SnSr₂N [Cmcm] | rev-vdW-DF2 | calculated band gap 0.0 eV